gaseous MoCl5(NiPr2), name: pentachloro(diisopropylamido)molybdenum; G0W0@ωB97X-D3(BJ)//ωB97X-D3(BJ) (remark: not checked against measurements; spin-contaminated); binding energy of the occupied level numbered 25 from the HOMO, degenerate sets counted once: 16.0 eV; binding energy of the occupied level numbered 26 from the HOMO, degenerate sets counted once: 16.3 eV; binding energy of the occupied level numbered 27 from the HOMO, degenerate sets counted once: 17.1 eV; binding energy of the occupied level numbered 28 from the HOMO, degenerate sets counted once: 18.9 eV; binding energy of the occupied level numbered 29 from the HOMO, degenerate sets counted once: 20.8 eV; binding energy of the occupied level numbered 30 from the HOMO, degenerate sets counted once: 23.0 eV
the aqueous oxidation of the In-Sb bond of In(OH)2(H2O)-SbH2 (a cluster model of InSb) by Br2, 3 further explicit waters, etchant at 1 mol/L, multistep oxidation; LC-ωPBE-D3(BJ)/SMD//B3LYP-D4 (remark: this method missed its lab check; no saddle was found, so a constrained structure stands in for it; in ωB97M-V/SMD it lies below a neighboring minimum, so is no barrier from that side; includes the metal's uptake of water; the metal may hold too few waters); relative free energy of TS2 at 25 °C (Sb-O bond formation, separated reactants taken as zero): -203.8 kJ mol⁻¹
C2H5(ads) → C2H4(ads) + H(ads) on Si-terminated Mo5Si3(110); optB88-vdW//rev-vdW-DF2 (remark: not checked against measurements); ΔE of reaction with adsorbates at infinite separation: -0.32 eV
zinc-blende GaAs [F-43m], Cr on Ga's site, neutral, 3 unpaired electrons, 1e20 defects/cm³; r2SCAN + T-matrix and Boltzmann transport (remark: this method missed its lab check; leaves out scattering by the defect's spin or reorientation; rough, as its electronic state depends on the k-points); average inverse phonon lifetime due to defects at 0.5 THz: 3.3 ns⁻¹; average inverse phonon lifetime due to defects at 1 THz: 530 ns⁻¹; average inverse phonon lifetime due to defects at 1.5 THz: 69 ns⁻¹; average inverse phonon lifetime due to defects at 2 THz: 44 ns⁻¹; average inverse phonon lifetime due to defects at 3 THz: 44 ns⁻¹; average inverse phonon lifetime due to defects at 4 THz: 6.6 ns⁻¹
O dangling bond (one Hf back-bond) near the a-HfO2/1L-WSe2 interface, 1.3 Å from interface 1 on the amorphous HfO2 side; TASK (remark: one site in one model; one charge is only metastable; includes a wider rearrangement of the stack; the same calculation in HSE06 missed its lab check); thermodynamic charge transition level ε(+1/-1) relative to the valence band maximum of monolayer WSe2: -0.11 eV
amorphous InGaZnO4, In atom (bonded to 6 O; to 5 O without the defect; 3.49 Å from the defect) at an O vacancy with one H 2.7 Å away (charge -1; as H on metal; the missing O was bonded to 1 In and 2 Zn; the metals nearest to the vacant site are Zn at 1.2 Å, Zn at 1.8 Å, In at 2.3 Å, Ga at 2.9 Å and Ga at 2.9 Å); HSE06 on r2SCAN geometries (remark: such values missed their lab check, which had only other elements; a learned potential made the glass; metals trap two of the electrons, and in HSE06 such forms are almost never as stable as charge +1); ¹¹⁵In quadrupolar coupling constant C_Q: -340 MHz
alpha-Al2O3 [R-3c], C on Al's site next to Si on Al's site, charge 0, atom: Si with 6 O at 1.76 to 1.87 Å, part of the defect; HSE06 ΔSCF on r2SCAN geometries (remark: such values missed their lab check; the frozen core may make Si's shifts 10 to 20% too large); Si 2p binding energy minus that of silicon substituting for aluminum in charge state +1: -0.94 eV
gaseous MoOCl(OiPr), name: chloro(isopropoxo)oxomolybdenum; G0W0@ωB97X-D3(BJ)//ωB97X-D3(BJ) (remark: not checked against measurements); binding energy of the occupied level numbered 1 from the HOMO, degenerate sets counted once: 8.5 eV; binding energy of the occupied level numbered 2 from the HOMO, degenerate sets counted once: 9.1 eV; binding energy of the occupied level numbered 3 from the HOMO, degenerate sets counted once: 11.2 eV; binding energy of the occupied level numbered 4 from the HOMO, degenerate sets counted once: 11.2 eV; binding energy of the occupied level numbered 5 from the HOMO, degenerate sets counted once: 11.5 eV; binding energy of the occupied level numbered 6 from the HOMO, degenerate sets counted once: 11.5 eV